{"compound": "Br atom loss from gaseous SnF3Br to form SnF3", "method": "PBE0-D3(BJ)//ωB97X-D3(BJ)", "remark": "not checked against measurements", "bond dissociation energy at 0 K [eV]": 3.01}
{"compound": "Mo(110), with half a layer of O in threefold hollows (2×1)", "system": "RuO4 adsorbed, 1.12 nm² cell, gas at 10 Pa", "method": "transition-state theory on rev-vdW-DF2//r2SCAN+rVV10", "remark": "not checked against measurements; includes a rearrangement of the surface; the adsorbed molecule has a nearly broken bond", "log10(equilibrium coverage) of the molecularly adsorbed species at 250 °C, as a fraction of sites and with reactions neglected": 0.0}
{"compound": "[Au(NH3)3(OH)]²⁺(aq)", "system": "singlet, square-planar structure", "method": "ωB97M-V/SMD//B3LYP-D4 with 12 explicit outer waters", "intrinsic atomic orbital charge summed over the explicit outer waters [e]": 0.29}
{"compound": "clean (111) facet of Pt", "system": "reaction Hf(MeCp)2Me2 → C14H19Hf* + H* (by C-H scission; Hf(MeCp)2Me2 = dimethylbis(methylcyclopentadienyl)hafnium), supercell area of 1.07 nm²", "method": "rev-vdW-DF2//r2SCAN+rVV10", "remark": "r2SCAN+rVV10 missed its lab check on barriers; a lower path may exist; a lower, reacted state exists; its electronic state is in doubt", "E_a from the adsorbed state [eV]": 0.42}
{"compound": "amorphous InGaZnO4 (cooled at 3 K/ps)", "system": "O atom (bonded to 1 In, 1 Ga and 2 Zn; 3.09 Å from the defect) at an O vacancy holding two H (charge 0; as two H on metals; the missing O was bonded to 1 In, 1 Ga and 2 Zn; nearest metals Ga at 1.9 Å, Zn at 2.2 Å, In at 2.4 Å, Zn at 2.5 Å and Ga at 3.5 Å)", "method": "r²SCAN", "remark": "not checked against measurements; a learned potential made the glass; with the core hole its sign may differ", "O 1s XPS binding energy shift (initial-state approximation) referenced to the mean of all O sites in the defect-free film [eV]": 0.00, "change in the atom's initial-state O 1s binding energy on introducing the defect [eV]": 0.03}
{"compound": "gaseous SnFBr2⁻", "system": "singlet, anion of: dibromofluorotin", "method": "ωB97X-D3(BJ)", "Hirshfeld charge of the tin atom [e]": 0.17, "Hirshfeld charge of the fluorine atom [e]": -0.38, "Hirshfeld charge on each Br atom [e]": -0.40}
{"compound": "F on O's site in amorphous In-Ga oxide (In:Ga = 3:1)", "system": "at an O site originally bonded to In at 2.06 Å, In at 2.07 Å, In at 2.10 Å, Fermi level at the conduction band minimum, against ½F2 and ½O2", "method": "r²SCAN", "remark": "a learned potential made the glass; not checked against measurements; one site in one model; in a larger cell the conduction band may take its electrons", "formation energy in charge state -1 [eV]": 0.57}
{"compound": "disilicon dinitride oxide (Si2N2O)", "space_group": "Cmc2_1", "system": "Al–H defect pair (Al_Si–H_i), defect charge +1, electron spin 1/2, point symmetry ~C1", "method": "r2SCAN on HSE06 geometries", "integrated spin density summed over all Al sites [electrons]": -0.01, "integrated spin density summed over all H sites [electrons]": 0.00, "integrated spin density summed over all N sites [electrons]": 0.91, "integrated spin density summed over all O sites [electrons]": 0.11, "integrated spin density summed over all Si sites [electrons]": -0.02}
{"compound": "SiH3Cl adsorbed on a bare RuAl(110) slab", "system": "coverage 1.00 per nm², reacted: split into SiH (on Ru), 2 × H (on Ru) and Cl (on Al and Ru), 2 Si-H and 1 Si-Cl bonds opened", "method": "rev-vdW-DF2", "remark": "the same calculation in r2SCAN+rVV10 missed its lab check; other products may be lower", "adsorption energy with surface reaction, referenced to the gas-phase molecule (exothermic negative) [eV]": -3.75}
{"compound": "gas-phase dissociative electron attachment e⁻ + Nb(NtBu)Br → NbBr + NtBu⁻", "method": "ωB97M-V//ωB97X-D3(BJ)", "remark": "not checked against measurements", "minimum energy thermochemically required for the reaction at 0 K [eV]": 5.03}
{"compound": "(100) HfF4 surface", "system": "ligand transfer F* + SiCl4 → Cl* + SiFCl3, which hands Cl to a top Hf atom (originally bonded to 6 F), cell area 1.52 nm²", "method": "rev-vdW-DF2//r2SCAN+rVV10", "remark": "r2SCAN+rVV10 missed its lab check on barriers", "intrinsic activation energy (relative to the adsorbed reactant) [eV]": 0.80, "transition-state energy vs. reactants at infinite separation [eV]": 0.42, "reverse activation energy from the adsorbed products [eV]": 0.79, "max_(i<j) (E_j − E_i) along the reaction path, including desorption [eV]": 0.80}
{"compound": "initially bare anatase TiO2(101), after replacing 0.9 O per nm² by 2 F each", "system": "reaction O(surface) + 2 HF(g) → 2 F(surface) + H2O(g), 1.16 nm² cell", "method": "r2SCAN+rVV10", "remark": "not checked against measurements", "ΔE_r averaged over coverage from 0 to this value [eV]": -1.55}